Calculated properties

Mo2Ru (No. 139) by DFT-r2SCAN -> formation energy 0.21 eV per atom
HfZrCu4 (No. 216) by DFT-r2SCAN -> formation energy -0.07 eV per atom
LiCaAs (No. 187) by PET-MAD-S 1.6 (machine-learned potential) -> formation energy -1.08 eV per atom
W4Si3Ge5 (No. 44) by DFT-r2SCAN -> formation energy -0.01 eV per atom
Zr2Ge (No. 140) by DFT (LDA) -> formation energy -0.82 eV per atom
K4GaI5 (I4) by MACE-MPA-0 (machine-learned potential) -> formation energy -1.39 eV per atom
Zr2Ti2SiGe (No. 74) by DFT (LDA) (remark: doubtful: it includes the strain energy of another functional's geometry) -> formation energy -0.81 eV per atom
In3Ga2Al2Sb7 (No. 119) by PET-OMAD-S (machine-learned potential) -> formation energy -0.09 eV per atom
Be2Zn2Se3S (No. 8) by DFT-PBEsol -> formation energy -0.76 eV per atom
TeSeO6 (Pnn2) by DFT-PBEsol -> formation energy -0.61 eV per atom
GaAlO3 (No. 148) by DFT-r2SCAN -> formation energy -2.69 eV per atom
Ru3Rh2Pt (No. 156) by SevenNet-l3i5 (machine-learned potential) -> formation energy 0.06 eV per atom
IrPt3Si8 (No. 221) by DFT-r2SCAN -> formation energy -0.50 eV per atom
CdSnTeO6 (No. 149) by DFT-PBEsol -> formation energy -1.31 eV per atom
Ag3Ga (Pm-3m) by RPA@r2SCAN -> formation energy 0.01 eV per atom
Na2PbSb2 (No. 72) by DFT-PBEsol -> formation energy -0.10 eV per atom
BeInAlSe3S (P1) by mBEEF -> formation energy -0.87 eV per atom
SrRhSn (No. 129) by r2SCAN+rVV10 -> formation energy -0.69 eV per atom
Pd8TeS (P-4) by DFT-PBEsol -> formation energy -0.21 eV per atom
MgZnS2 (No. 160) by RPA@r2SCAN -> formation energy -1.43 eV per atom
HfRhPt (No. 44) by DFT-HSE06 (remark: doubtful: it relaxed to a cell whose proportions differ from the given one's by over 8%) -> formation energy -0.95 eV per atom
Ca2N2S (No. 15) by DFT-PBEsol -> formation energy -1.20 eV per atom
TaNbCuNi (No. 99) by AM05 -> formation energy -0.04 eV per atom
In4Ga2As3Sb3 (No. 156) by PET-MAD-S 1.6 (machine-learned potential) -> formation energy -0.25 eV per atom